Calculated properties

r²SCAN predicts that a neutral boron antisite on the phosphorus site in Ga3BN3P (No. 156) (32-atom host supercell) (remark: doubtful: the moment doesn't fit the electron count, so bands are partly filled on this k-mesh) has a net spin magnetization integrated over the cell of 0.625 μ_B and a maximum local spin moment of 0.135 μ_B.